When a C atom (in C6H18N3Ti; bonded to 3 H and N; one of 6 alike) of reacted Ti(NMe2)4 (split into C6H18FN3Ti (with F from the slab, with no bond to the surface) and C2H6N (on Si)) on dimerized Si(100) (2×1) with a monolayer of F, one on each dimer atom (coverage 0.85 per nm²) is calculated with HSE06 ΔSCF on r²SCAN+rVV10 geometries (remark: not checked against measurements; other products may be lower), the core-level C 1s binding-energy shift relative to C bonded to 3 H and N in gaseous Ti(NMe2)4, a mean over 8 such atoms is 0.62 eV. We ran PBEsol ΔSCF on r²SCAN+rVV10 geometries on a C atom (in C5H9O2; bonded to 3 H and C; one of 3 alike) of reacted tBuCOOH (split into C5H9O2 (on Hf) and H (on O)) on non-crystalline HfO<sub>2</sub> carrying 6.7 OH per nm² of surface (coverage 0.84 per nm²) (remark: not checked against measurements; one small patch, and a learned potential made the glass; other products may be lower) and found that its core-level C 1s binding-energy shift (relative to C bonded to 3 H and C in gaseous tBuCOOH, a mean over 3 such atoms) is -0.77 eV.